Simulation summary

Q: What does r2SCAN+rVV10 with HSE06 band edges give for a selenium vacancy in ordered Mg₀.₅Zn₀.₅Se (Pmc2₁) (Wyck. 2a, frac. coords. 0 0.17 0.38)?
A: The number of singly occupied orbitals in the +2 charge state is 0.00, the number of singly occupied orbitals in the 0 charge state is 0.00 and the number of singly occupied orbitals in the -1 charge state is 1.

Task: estimate the r2SCAN+rVV10 with HSE06 band edges result for europium on the cadmium site in stannite Cu₂CdSiTe₄.
Answer: number of singly occupied orbitals in the 0 charge state 7

Q: What does r2SCAN+rVV10 with HSE06 band edges give for a tellurium-on-cadmium antisite defect in hexagonal cadmium(II) telluride?
A: The number of singly occupied orbitals in the +2 charge state is 0.00, the number of singly occupied orbitals in the +1 charge state is 1, the number of singly occupied orbitals in the 0 charge state is 0.00, the number of singly occupied orbitals in the -1 charge state is 1 and the number of singly occupied orbitals in the -2 charge state is 0.00.

Q: What does r2SCAN with HSE06 band edges give for nitrogen on the oxygen site in tristrontium tungstate (Sr₃WO₆) (R-3) (Wyckoff position 18f (0.03, 0.17, 0.9)) (remark: further charges may be stable)?
A: The number of singly occupied orbitals in the +3 charge state is 0.00, the number of singly occupied orbitals in the +2 charge state is 1, the number of singly occupied orbitals in the 0 charge state is 1 and the number of singly occupied orbitals in the -1 charge state is 0.00.

Task: estimate the r2SCAN with HSE06 band edges result for an yttrium vacancy in orthorhombic perovskite yttrium orthoscandate.
Answer: number of singly occupied orbitals in the +3 charge state 0.00, number of singly occupied orbitals in the +1 charge state 0.00, number of singly occupied orbitals in the -1 charge state 0.00, number of singly occupied orbitals in the -2 charge state 1 and number of singly occupied orbitals in the -3 charge state 0.00

Task: estimate the r2SCAN with HSE06 band edges result for potassium on the barium site in Ba₄Nb₂TeO₁₂ (R3m) (Wyck. 3a, frac. coords. 0 0 0.15) (remark: further charges may be stable).
Answer: number of singly occupied orbitals in the 0 charge state 1 and number of singly occupied orbitals in the -1 charge state 0.00

Task: estimate the r2SCAN+rVV10 with HSE06 band edges result for a silicon vacancy in Ag₂CdSiTe₄ (I-42m) (remark: further charges may be stable).
Answer: number of singly occupied orbitals in the +2 charge state 0.00 and number of singly occupied orbitals in the -3 charge state 1

Task: estimate the r2SCAN with HSE06 band edges result for a beryllium vacancy in beryllium diphosphide (BeP₂) (C2/c) (Wyckoff position 8f (0.08, 0.19, 0.08)) (remark: further charges may be stable).
Answer: number of singly occupied orbitals in the 0 charge state 0.00, number of singly occupied orbitals in the -1 charge state 1 and number of singly occupied orbitals in the -2 charge state 0.00

Q: What does r2SCAN with HSE06 band edges give for Ga vacancy in GaAl7N8 (Cm)?
A: The number of singly occupied orbitals in the -2 charge state is 1 and the number of singly occupied orbitals in the -3 charge state is 0.00.

Task: estimate the r2SCAN with HSE06 band edges result for C vacancy in Ho2Si4CN6 (P21/c) (remark: further charges may be stable).
Answer: number of singly occupied orbitals in the -3 charge state 1 and number of singly occupied orbitals in the -4 charge state 0.00

Q: What does r2SCAN with HSE06 band edges give for chromium on the copper site in copper selenophosphate (Cu₃PSe₄) (I-42m) (Wyckoff 4d, x = 0, y = 0.5, z = 0.25)?
A: The number of singly occupied orbitals in the +1 charge state is 4 and the number of singly occupied orbitals in the 0 charge state is 5.

Task: estimate the r2SCAN+rVV10 with HSE06 band edges result for fluorine on the tellurium site in Ba₅SnTe₆ (C2/m) (crystallographic position 8j, x/a = 0.24, y/b = 0.34, z/c = 0.74).
Answer: number of singly occupied orbitals in the +1 charge state 0.00, number of singly occupied orbitals in the 0 charge state 1 and number of singly occupied orbitals in the -1 charge state 0.00

Q: What does r2SCAN+rVV10 with HSE06 band edges give for a sulfur vacancy in platinum(IV) sulfide (PtS₂) (R-3m) (remark: further charges may be stable)?
A: The number of singly occupied orbitals in the +1 charge state is 1, the number of singly occupied orbitals in the 0 charge state is 0.00 and the number of singly occupied orbitals in the -1 charge state is 1.

Task: estimate the r2SCAN with HSE06 band edges result for a zirconium-on-strontium antisite defect in orthorhombic strontium zirconium oxide (Pnma) (remark: further charges may be stable).
Answer: number of singly occupied orbitals in the +2 charge state 0.00 and number of singly occupied orbitals in the +1 charge state 1

Q: What does r2SCAN with HSE06 band edges give for indium on the cadmium site in Cu₂CdSiSe₂S₂ (C2)?
A: The number of singly occupied orbitals in the +1 charge state is 0.00, the number of singly occupied orbitals in the 0 charge state is 1 and the number of singly occupied orbitals in the -1 charge state is 0.00.

Task: estimate the r2SCAN+rVV10 with HSE06 band edges result for tin on the gallium site in In₂GaF₅ (C2/c).
Answer: number of singly occupied orbitals in the +1 charge state 0.00, number of singly occupied orbitals in the 0 charge state 1 and number of singly occupied orbitals in the -1 charge state 0.00

Q: What does r2SCAN+rVV10 with HSE06 band edges give for carbon on the antimony site in Na₂AuSb (Cmcm) (remark: further charges may be stable)?
A: The number of singly occupied orbitals in the +1 charge state is 0.00 and the number of singly occupied orbitals in the 0 charge state is 1.

Q: What does r2SCAN with HSE06 band edges give for iodine on the tellurium site in Cu₂TiTe₃ (C2/m) (4i Wyckoff site with reduced coordinates (0.09, 0, 0.83))?
A: The number of singly occupied orbitals in the +1 charge state is 0.00 and the number of singly occupied orbitals in the 0 charge state is 1.

Task: estimate the r2SCAN with HSE06 band edges result for a magnesium interstitial in bridgmanite (magnesium metasilicate) (Pnma) (remark: further charges may be stable).
Answer: number of singly occupied orbitals in the +2 charge state 0.00, number of singly occupied orbitals in the +1 charge state 1 and number of singly occupied orbitals in the 0 charge state 0.00

Q: What does r2SCAN with HSE06 band edges give for Zr on Ba's site in Ba2Zr7O16 (R-3) (remark: further charges may be stable)?
A: The number of singly occupied orbitals in the +2 charge state is 0.00 and the number of singly occupied orbitals in the +1 charge state is 1.

Task: estimate the r2SCAN with HSE06 band edges result for a zinc vacancy in double perovskite Ba₂ZnMoO₆.
Answer: number of singly occupied orbitals in the +4 charge state 0.00, number of singly occupied orbitals in the +3 charge state 1, number of singly occupied orbitals in the +2 charge state 0.00 and number of singly occupied orbitals in the -2 charge state 0.00

Task: estimate the r2SCAN+rVV10 with HSE06 band edges result for carbon on the oxygen site in Bi₆WO₁₂ (R-3) (Wyckoff position 18f (0.04, 0.17, 0.88)) (remark: further charges may be stable).
Answer: number of singly occupied orbitals in the +4 charge state 0.00, number of singly occupied orbitals in the +3 charge state 1, number of singly occupied orbitals in the +2 charge state 0.00 and number of singly occupied orbitals in the -2 charge state 0.00

Q: What does r2SCAN with HSE06 band edges give for F on O's site in CaO2 (C2/c)?
A: The number of singly occupied orbitals in the +1 charge state is 0.00, the number of singly occupied orbitals in the 0 charge state is 1 and the number of singly occupied orbitals in the -1 charge state is 0.00.

Q: What does r2SCAN+rVV10 with HSE06 band edges give for a cadmium interstitial in KCdSb (P4/nmm) (remark: further charges may be stable)?
A: The number of singly occupied orbitals in the +1 charge state is 1 and the number of singly occupied orbitals in the 0 charge state is 0.00.

Q: What does r2SCAN with HSE06 band edges give for gallium on the titanium site in BaTi₂F₁₀ (C2/c)?
A: The number of singly occupied orbitals in the +1 charge state is 0.00, the number of singly occupied orbitals in the 0 charge state is 1 and the number of singly occupied orbitals in the -1 charge state is 0.00.

Q: What does r2SCAN with HSE06 band edges give for interstitial hydrogen in beta-silver vanadium trioxide (Cm)?
A: The number of singly occupied orbitals in the +1 charge state is 0.00 and the number of singly occupied orbitals in the 0 charge state is 1.

Task: estimate the r2SCAN+rVV10 with HSE06 band edges result for interstitial Zr in perovskite BaZrS3 (Pnma) (remark: further charges may be stable).
Answer: number of singly occupied orbitals in the +4 charge state 0.00 and number of singly occupied orbitals in the +3 charge state 1

Task: estimate the r2SCAN with HSE06 band edges result for vanadium on the germanium site in Ca₂GeSiN₄ (I-4).
Answer: number of singly occupied orbitals in the +1 charge state 0.00, number of singly occupied orbitals in the 0 charge state 1, number of singly occupied orbitals in the -1 charge state 2, number of singly occupied orbitals in the -2 charge state 3 and number of singly occupied orbitals in the -3 charge state 4

Task: estimate the r2SCAN+rVV10 with HSE06 band edges result for Co on Y's site in BaYAgTe3 (Cmcm) (remark: further charges may be stable).
Answer: number of singly occupied orbitals in the -1 charge state 3 and number of singly occupied orbitals in the -2 charge state 2

Q: What does r2SCAN with HSE06 band edges give for O vacancy in Ba3Lu4O9 (R3) (site 9b at 0.0 0.54 0.58) (remark: further charges may be stable)?
A: The number of singly occupied orbitals in the +2 charge state is 0.00, the number of singly occupied orbitals in the +1 charge state is 1 and the number of singly occupied orbitals in the 0 charge state is 0.00.

Task: estimate the r2SCAN with HSE06 band edges result for a cadmium interstitial in ordered Cd₀.₂Zn₀.₈O (I-4m2) (remark: further charges may be stable).
Answer: number of singly occupied orbitals in the +2 charge state 0.00, number of singly occupied orbitals in the +1 charge state 1 and number of singly occupied orbitals in the 0 charge state 0.00

Task: estimate the r2SCAN+rVV10 with HSE06 band edges result for zirconium on the scandium site in CuScSb₂S₅ (Cmc2₁).
Answer: number of singly occupied orbitals in the +1 charge state 0.00 and number of singly occupied orbitals in the 0 charge state 1